We ran collision-limit rate theory on ωB97M-V//ωB97X-D3(BJ) on the reaction of HfHCl₃ with H₂ to form HfH₂Cl₂ and HCl in the gas phase (remark: this method missed its lab check on rates; no saddle was found, and the real rate may be far lower) and found that its upper bound on log10 k_HPL at 100 °C (k in cm³/molecule/s) is -35.3, its upper bound on log10 k_HPL at 200 °C (k in cm³/molecule/s) is -29.4, its upper bound on log10 k_HPL at 300 °C (k in cm³/molecule/s) is -25.6 and its upper bound on log10 k_HPL at 400 °C (k in cm³/molecule/s) is -22.9.
When the reaction BCl2* + H* → BCl* + HCl(g) (elimination from an adsorbed fragment; the group's Cl leaves with the other site's H, and its B atom bonds to that site) at the two atoms of one dimer (Ge-BCl2 and Ge-H) on Ge(001)-(2×1):H surface, apart from the reacting sites (2.56 nm² surface cell) is calculated with transition-state theory on ωB97M-V//r2SCAN+rVV10 (remark: not checked against measurements), the log10 of the rate constant in s⁻¹ at 300 °C is -11.7, the log10 of the rate constant in s⁻¹ at 400 °C is -7.9 and the log10 of the rate constant in s⁻¹ at 500 °C is -5.1.
When Mg_Al–Ge_Al in wurtzite aluminum nitride (charge -1, spin 1/2, about C1 symmetry, nucleus: Al with 4 N at 1.86 to 1.91 Å, 3.15 Å from the atom with the most spin) is calculated with DD-PBE0 on HSE06 geometries (remark: this charge is never the stable one), the ²⁷Al nuclear quadrupole coupling constant (NQCC) is 2.39 MHz and the net unpaired spin inside the atomic Voronoi polyhedron is 0.009 electrons.
When Al_6/SiO₂(101) (α-cristobalite, 2.4 OSiMe3 nm⁻², 2.4 OH nm⁻²) (without surface reaction) is calculated with DFT (PBEsol) (remark: the same calculation in r2SCAN+rVV10 missed its lab check; may include a change of the surface itself; an atom lies within the surface; rests on an intact structure that is metastable against reacting with the surface; the flat form isn't level), the energy of the heaped or upright form relative to the flat-lying form is -0.96 eV.
We ran r2SCAN+rVV10//rev-vdW-DF2 on the step SiH₄* + Cl* → SiH₃* + HCl* on Si-terminated TaSi₂(101̄2) at a pre-existing Cl coverage of 9.2 per nm² (surface cell area 1.53 nm²) (remark: the same calculation in rev-vdW-DF2 missed its lab check on clean surfaces' barriers; the surface itself rearranges; the layer rearranges into a higher form than its reference, and a lower one may exist; the layer has a lower arrangement that the search missed; the barrier may be too high, as the path starts above the reactants' lowest state; may include a further rebuilding of the surface; the layer is metastable; only an estimate, as no saddle converged) and found that its transition-state energy relative to the separately adsorbed products is 2.93 eV.
We ran a mean-field microkinetic model on optB88-vdW//rev-vdW-DF2 (worse than guessing on published processes) on thermal ALD of Ni on Ni(111) using Ni(CH2CHCH2)Cp followed by CH₃CH₂I and then H₂ (doses: 10 Pa for 2 s then 100 Pa for 10 s then 100 Pa for 10 s, with 5 s purges) (remark: this model missed its lab check; the model has no sink for the precursor's carbon, so any that stays limits growth; self-limited growth, with solid C favoured) and found that its net per-cycle Ni growth at 200 °C is 0.35 atoms/nm².
We ran r2SCAN with semicore states on an O atom (bonded to 2 In and 1 Ga at 1.87 to 2.13 Å) in amorphous multicomponent oxide with In, Ga and Zn cations in a mole ratio of 3:2:1 (pristine, quenched model 3) (remark: such values missed their lab check; a learned potential made the glass) and found that its nuclear quadrupole coupling constant C_Q of ¹⁷O is 5.99 MHz.
When a Re_Ta center in LiNbO3-type lithium tantalate is calculated with DFT (r2SCAN) (remark: the spin is unsure), the number of unpaired electrons per defect of charge +2 is 0.0, the number of unpaired electrons per defect of charge +1 is 1, the number of unpaired electrons per defect of charge 0 is 2, the number of unpaired electrons per defect of charge -1 is 3, the number of unpaired electrons per defect of charge -2 is 2 and the number of unpaired electrons per defect of charge -4 is 0.0.